Calculated properties

Compound & Space group & Case & Theory & Result & observed \\
\hline
platinum(IV) sulfide (PtS2) & Fd-3m & (001) facet, 10.0 Å film & TPSS & IP 5.67 eV & - \\
L12 Pt3Sn & Pm-3m & (311) facet, 3.6 Å film & DFT-LDA & density of states within about 0.2 eV of the Fermi energy 0.946 states/eV per atom & - \\
AlB2-type TaB2 & P6/mmm & (10-11) surface, 16.6 Å film & HSE06 hybrid DFT & electron work function 4.40 eV & TaB2 (P6/mmm): work function 4.09 eV (298 K) \\
Y2IrGa3 & P6_3/mmc & (10-10) facet, 9.4 Å film & HSE06 hybrid DFT & density of states within about 0.2 eV of the Fermi energy 0.373 states/eV per atom & - \\